Simulation summary

optB86b-vdW run on tin zinc telluride (SnZnTe2) in R3m (remark: doubtful: the gap is so narrow that the bands may be inverted) finished: mean electron effective mass = 0.31 electron masses
DFT (LDA) run on ZrTiO4 in Cm, +2% biaxial strain in the (001) plane finished: mean electron effective mass = 1.00 electron masses
DFT (PBEsol) run on lithium bismuth oxide (Li5BiO) in F-43m, pressure: 2 GPa finished: mean electron effective mass = 0.05 electron masses
DFT (PBE) run on barium strontium hafnium oxide (BaSrHf2O6) in P4/mmm, (001) biaxial strain, ε = +1% finished: mean electron effective mass = 0.49 electron masses
rev-vdW-DF2 run on RuO4 in C2/c, -0.8% uniaxial strain along [001] finished: mean electron effective mass = 2.41 electron masses
PBE+D3 run on c-boron monoarsenide finished: mean electron effective mass = 0.29 electron masses
DFT (PBEsol) run on Ga6AlAs7 in R3m, -3% uniaxial strain along [1-100] finished: mean electron effective mass = 0.04 electron masses
r2SCAN+D3(BJ) run on Li2AgCl3 in Immm, +2.4% biaxial strain in the (100) plane finished: mean electron effective mass = 0.47 electron masses
DFT (PBE) run on SnSi2O6 in C222 finished: mean electron effective mass = 0.61 electron masses
PW91 run on andalusite (Al2SiO5), uniaxial [001] strain of +4.5% finished: mean electron effective mass = 0.53 electron masses
rSCAN run on indium hafnium oxide (In2Hf2O7) in C2/m, pressure: 6 GPa finished: mean electron effective mass = 0.25 electron masses
WC run on Sr2TiPbO6 in Fm-3m finished: mean electron effective mass = 0.37 electron masses
rVV10 run on InScAl2N4 in P3m1, -1% biaxial strain in the (10-10) plane finished: mean electron effective mass = 0.27 electron masses
PW91 run on hexagonal gallium monophosphide finished: mean electron effective mass = 0.18 electron masses [observed: GaP (F-43m): electron mass 0.25 m_e (n-type, cyclotron mass, B along [100], pulsed-field cyclotron resonance)]
TASK run on indium gallium aluminum phosphide (InGaAlP3) in P3m1 finished: mean electron effective mass = 0.19 electron masses
DFT (PBEsol) run on TiSiC2 in R3m (remark: doubtful) finished: mean electron effective mass = 0.80 electron masses
DFT (PBE) run on HfGeSi2O8 in Pm, (010) in-plane biaxial strain of +3%, no out-of-plane cell relaxation finished: mean electron effective mass = 0.46 electron masses
DFT (PBEsol) run on indium gallium aluminum oxide (In2GaAlO6) in Cm, (001) biaxial strain, ε = -2% finished: mean electron effective mass = 0.22 electron masses
DFT (LDA) run on ordered WSe0.5Te1.5 in P-6m2, ordered, space group P3m1, 0% unlike pairs finished: mean electron effective mass = 0.40 electron masses
DFT (PBEsol) run on W3MoTe8 in P-6m2, -1.2% uniaxial strain along [11-20] (remark: doubtful) finished: mean electron effective mass = 0.44 electron masses
DFT (PBE) run on HfZrSiO6 in P3m1 finished: mean electron effective mass = 1.51 electron masses
rSCAN run on cubic calcium titanium trioxide finished: mean electron effective mass = 0.58 electron masses
LAK run on inverse spinel magnesium orthostannate in Imma, +3% shear, axes [010] and [001] finished: mean electron effective mass = 0.32 electron masses
DFT (PBE) run on In5GaP6 in Pm finished: mean electron effective mass = 0.07 electron masses
DFT (r2SCAN) run on barium hafnium titanium oxide (Ba3HfTi2O9) in Pmm2, (001) biaxial strain, ε = -0.8% finished: mean electron effective mass = 0.86 electron masses
DFT (PBEsol) run on CaSnO3 in Pm-3m, on the lattice of CaTiO3 finished: mean electron effective mass = 0.28 electron masses
PW91 run on MgHgZn3S5 in R3m finished: mean electron effective mass = 0.15 electron masses
DFT (PBEsol) run on LiCaAlF6 in P-31c finished: mean electron effective mass = 0.58 electron masses
DFT (PBE) run on ordered Ga1.5Al0.5O3 in Cm, (001) in-plane biaxial strain of +3%, no out-of-plane cell relaxation finished: mean electron effective mass = 0.24 electron masses
DFT (r2SCAN) run on KNaH4N2 in Pm, pressure: 1.5 GPa finished: mean electron effective mass = 0.44 electron masses
PBE+D3(BJ) run on Al4Te2SeS in Cm finished: mean electron effective mass = 0.34 electron masses
DFT (PBE) run on sodium metagermanate in Cmc2_1, (001) biaxial strain, ε = +2.25% finished: mean electron effective mass = 0.43 electron masses